{"formula": "CePuH2Cl4", "sg": "P-6m2", "xc": "r²SCAN+rVV10", "enthalpy of formation [eV atom⁻¹]": -2.0}
{"formula": "Rb2SrV3F12", "sg": "C2/m", "xc": "r²SCAN+U", "average volume per atom [A^3/atom]": 16}
{"formula": "MnTa2Se2S4", "sg": "No. 9", "xc": "r²SCAN+rVV10", "unsigned on-site spin magnetic moment (Mn, w/ SOC) [μB]": 2.98, "unsigned on-site spin magnetic moment (Ta, w/ SOC) [μB]": 0.27}
{"formula": "Tl3Pb2SbS6", "sg": "No. 12", "xc": "r²SCAN+rVV10", "conduction-band effective mass [m_0]": 0.44}
{"formula": "RbGa3S5", "sg": "No. 14", "xc": "r²SCAN+rVV10", "conduction-band effective mass [m_0]": 0.46}
{"formula": "BaPb2GeCl8", "sg": "No. 10", "xc": "r²SCAN+rVV10", "energy above hull (E_hull) [meV atom⁻¹]": 87, "E_coh [eV atom⁻¹]": 3.56, "D_calc [g/cm^3]": 4.49, "formation energy with SOC [eV atom⁻¹]": -1.587}
{"formula": "ZrIBr", "sg": "P21/m", "xc": "r²SCAN+rVV10", "average volume per atom [A^3/atom]": 29}
{"formula": "BaPt4Al6", "sg": "No. 187", "xc": "r²SCAN", "ε_1 at 633 nm": -6.5, "imaginary part of the relative permittivity at 633 nm": 14}
{"formula": "Ni6ZnB3", "sg": "Cmc21", "xc": "r²SCAN", "Zn-site V_zz [×10²¹ V/m²]": 6.39, "EFG asymmetry parameter η at the Zn site": 0.38, "magnitude of C_Q(Zn) [MHz]": 18.8, "highest Zn NQR frequency [MHz]": 5.50}
{"formula": "CsGdO2", "sg": "No. 166", "xc": "r²SCAN", "electron effective mass m_n* (density of states) [m_0]": 1.2, "300 K effective density of conduction-band states N_C [cm^-3]": 3.3e+19, "E(next same-spin CB) − E(lowest CB) [eV]": 0.29, "hole effective mass [m_0]": 6.5, "effective hole mass for density of states calculations [m_0]": 8.4, "effective density of states for holes at T = 300 K [cm^-3]": 6.1e+20}
{"formula": "Na2PuZr2Te6", "sg": "No. 12", "xc": "r²SCAN+rVV10", "net magnetic moment μ [μB per atom]": 0.0}
{"formula": "TlAgS", "sg": "No. 62", "xc": "r²SCAN", "electron effective mass m_n* (density of states) [m_0]": 0.58, "300 K effective density of conduction-band states N_C [cm^-3]": 1.1e+19, "energy difference between the first and second conduction bands [eV]": 0.53, "hole effective mass [m_0]": 0.70, "effective hole mass for density of states calculations [m_0]": 1.1, "effective density of states for holes at T = 300 K [cm^-3]": 2.7e+19}
{"formula": "Fr2ThPo3", "sg": "No. 12", "xc": "r²SCAN+rVV10", "average volume per atom [A^3/atom]": 49}
{"formula": "C10H13BrO2", "sg": "No. 4", "xc": "r²SCAN+rVV10", "energy separation ΔE to the next valence band [eV]": 0.00}
{"formula": "La2NiSiI2", "sg": "No. 156", "xc": "r²SCAN+rVV10", "computed band gap [eV]": 0.3}
{"formula": "Ca2AuGe", "sg": "No. 11", "xc": "r²SCAN", "average Bader volume of Ca [Å^3]": 15.1, "average Bader volume of Au [Å^3]": 35.8, "average Bader volume of Ge [Å^3]": 34.9}
{"formula": "rubidium cyanate", "sg": "No. 46", "xc": "r²SCAN", "magnitude of C_Q(N) [MHz]": 0.669, "highest N NQR frequency [MHz]": 0.562}
{"formula": "PbGeS3", "sg": "No. 14", "observed": "band gap = 2.57 eV (monoclinic)", "xc": "HSE", "computed smallest direct band-gap energy E_g,dir [eV]": 2.88, "computed band gap with SOC [eV]": 2.63, "computed min. direct gap (incl. SOC) [eV]": 2.65}
{"formula": "La11Ag4Al9", "sg": "No. 65", "xc": "r²SCAN", "ρ × λ (worst axis) [×10⁻¹⁶ Ω m²]": 59.8}
{"formula": "HoTiSi", "sg": "P4/nmm", "xc": "r²SCAN", "stiffness coefficient c11 [GPa]": 151, "stiffness coefficient c12 [GPa]": 89.1, "stiffness coefficient c13 [GPa]": 50.9, "stiffness coefficient c33 [GPa]": 189, "stiffness coefficient c44 [GPa]": 63.3, "stiffness coefficient c66 [GPa]": 99.5}
{"formula": "Rb3InTh2Te6", "sg": "No. 12", "xc": "r²SCAN+rVV10", "energy above hull (E_hull) [meV atom⁻¹]": 37, "E_coh [eV atom⁻¹]": 4.01, "D_calc [g/cm^3]": 5.53, "formation energy with SOC [eV atom⁻¹]": -1.271}
{"formula": "RbEuGeS4", "sg": "P21", "xc": "r²SCAN+rVV10", "magnetic polarization J [T]": 0.37, "electron spin polarisation at ε_F [%]": 96}
{"formula": "PrGdV2O8", "sg": "I-4m2", "xc": "r²SCAN", "electron effective mass m_n* (density of states) [m_0]": 0.75, "300 K effective density of conduction-band states N_C [cm^-3]": 1.6e+19, "E(next same-spin CB) − E(lowest CB) [eV]": 0.68, "separation between the spin-up and spin-down conduction band minima [eV]": 0.06, "hole effective mass [m_0]": 4.3, "effective hole mass for density of states calculations [m_0]": 7.6}
{"formula": "CuRuO3F", "sg": "No. 2", "xc": "r²SCAN+U", "average Bader volume of Cu [Å^3]": 10.2, "average Bader volume of Ru [Å^3]": 10.2, "average Bader volume of O [Å^3]": 12.3, "average Bader volume of F [Å^3]": 12.7}